With PBEsol on r2SCAN+rVV10 geometries, we obtain for Sr-substituted rocksalt CaO (4 Sr_Ca per 16-f.u. cell) (one quasi-random cell, stress-free, space group Fmm2, pseudocubic axes a ≤ b ≤ c) (remark: this method missed its lab check) an optical permittivity along a of 3.87, an optical permittivity along b of 3.87 and an optical permittivity along c of 3.86.